First-principles data

At the GGA-PBEsol level, the (010) surface plane of monoclinic Co₃Al₄ (Cm) (5.4 Å slab) shows a N(E) within ~0.2 eV of E_F of 1.150 states/eV per atom.
According to r²SCAN, the (100) surface plane of orthorhombic perovskite calcium ruthenium trioxide (8.3 Å slab) (remark: doubtful) has a N(E) within ~0.2 eV of E_F of 0.224 states/eV per atom.